Computed values

formula  symmetry  case  method  remark  overall reaction energy, normalized per atom removed [eV]
ZrO2 (bulk)  P21/c  etch reaction ZrO2(s) + 4 Htfac(g) → Zr(tfac)4(g) + 2 H2O(g) (tfac = trifluoroacetylacetonate)  HSE06-D3(BJ)//r2SCAN+rVV10  only r2SCAN+rVV10 has a lab check's verdict  0.04
SnF4 (001)  -  reaction Sn* + 4 F* + Hdmae(g) → Sn vacancy + SnF3(dmae)(g) + HF(g) (dmae = 2-dimethylaminoethoxide) at a top Sn atom (originally bonded to 6 F), 1.65 nm² surface cell  ωB97M-V//r2SCAN+rVV10  r2SCAN+rVV10 missed its lab check on which materials etch  3.45
NiF2 (110)  -  reaction Ni* + 2 F* + HCOOH(g) → Ni vacancy + NiF(HCOO)(g) + HF(g) at a top Ni atom (originally bonded to 5 F), 1.20 nm² surface cell  HSE06-D3(BJ)//r2SCAN+rVV10  r2SCAN+rVV10 missed its lab check on which materials etch  4.86
amorphous GaF3 (a-GaF3)  -  reaction Ga* + 3 F* + 3 HCOOH(g) → Ga vacancy + Ga(HCOO)3(g) + 3 HF(g) at a top Ga atom (originally bonded to 5 F), 1.39 nm² surface cell  HSE06-D3(BJ)//r2SCAN+rVV10  r2SCAN+rVV10 missed its lab check on which materials etch; one site of one small amorphous model  2.19
clean (100) surface of CoO  -  reaction Co* + 2 Hacnac(g) → Co vacancy holding 2 H + Co(acnac)2(g) (acnac = 4-iminopent-2-en-2-olate) at a top Co atom (originally bonded to 5 O), 1.42 nm² surface cell  rev-vdW-DF2//r2SCAN+rVV10  r2SCAN+rVV10 missed its lab check on which materials etch; a structure isn't fully relaxed; another spin state is close in energy; its electronic state is in doubt  -1.70
surface-fluorinated α-Al2O3(0001), 10.2 F nm⁻²  -  reaction Al* + 3 F* + THF(g) → Al vacancy + AlF3(THF)(g) at a top Al atom (originally bonded to 3 F and 3 O), restructured surface, 1.37 nm² supercell  HSE06-D3(BJ)//r2SCAN+rVV10  not checked against measurements; the surface has many rebuilt forms, and lower ones may exist  2.88
amorphous ZrF4 (a-ZrF4)  -  reaction Zr* + 4 F* + 3 Hhfac(g) → Zr vacancy + ZrF(hfac)3(g) + 3 HF(g) at a top Zr atom (originally bonded to 6 F), 1.39 nm² surface cell  rev-vdW-DF2//r2SCAN+rVV10  r2SCAN+rVV10 missed its lab check on which materials etch; one site of one small amorphous model  2.20
NiO (bulk)  Fm-3m  etch reaction NiO(s) + 2 HCl(g) + 2 PMe3(g) → NiCl2(PMe3)2(g) + H2O(g)  ωB97M-V//r2SCAN+rVV10  only r2SCAN+rVV10 has a lab check's verdict; another spin state is close in energy  -1.82
bulk PbF2  Fm-3m  etch reaction PbF2(s) + TMEDA(g) → PbF2(TMEDA)(g) (TMEDA = tetramethylethylenediamine)  r2SCAN+rVV10  -  1.10
bulk LaCl3  P63/m  etch reaction LaCl3(s) + 3 CF3COOH(g) → La(CF3COO)3(g) + 3 HCl(g)  r2SCAN+rVV10  -  2.97
AlF3 (bulk)  R-3c  etch reaction AlF3(s) + 3 CF3COOH(g) → Al(CF3COO)3(g) + 3 HF(g)  ωB97M-V//r2SCAN+rVV10  only r2SCAN+rVV10 has a lab check's verdict  3.21
ZnF2 (101)  -  reaction Zn* + 2 F* + 2 HCl(g) → Zn vacancy + ZnCl2(g) + 2 HF(g) at a top Zn atom (originally bonded to 5 F), 1.32 nm² surface cell  HSE06-D3(BJ)//r2SCAN+rVV10  r2SCAN+rVV10 missed its lab check on which materials etch  2.03